compound & case & theory & remark & result \\
\hline
gaseous MoCl2(CO)2 & name: dicarbonyldichloromolybdenum & binary-encounter-Bethe (BEB) theory on G0W0 levels//ωB97X-D3(BJ) & not checked against measurements & total ionization cross section at an incident electron energy of 10 eV 0.228 Å²; total ionization cross section at an incident electron energy of 12 eV 0.780 Å²; total ionization cross section at an incident electron energy of 15 eV 2.86 Å²; total ionization cross section at an incident electron energy of 20 eV 6.69 Å²; total ionization cross section at an incident electron energy of 30 eV 12.3 Å²; total ionization cross section at an incident electron energy of 50 eV 16.8 Å² \\
AlN & tungsten on the aluminum site, charge +1, spin 1, about C3v symmetry, nucleus: W with 5 N at 1.97 to 2.72 Å, part of the defect and with the most spin & r2SCAN on HSE06 geometries & transition-metal guests' couplings missed their lab check; the orbital term is left out, and may be large; the isotropic part lacks core polarization; in a test radical the isotropic part was over 25% off the all-electron value & axial part b of the tungsten-183 hyperfine interaction (A∥ = a_iso + 2b) 9.22 MHz \\
layered hexagonal Al0.75Sc0.25N (layers constrained to be planar) co-doped with 4.17% Si on the cation sublattice and 4.17% C on the anion sublattice & relaxed lattice parameters and positions (zero stress), one Al34Sc12Si2C2N46 SQS, no configurational averaging & DFT (LDA) & not checked against measurements & E − Ewz 94.3 meV per formula unit \\
Sb-for-Si substitution at the (103)[010] symmetric tilt grain boundary in WSi2 with the C11b structure & one solute per 1.00 nm² of boundary area & DFT (r2SCAN) & not checked against measurements & lowest segregation energy, referenced to a substitutional site in bulk WSi2 (negative values favour segregation) -0.38 eV \\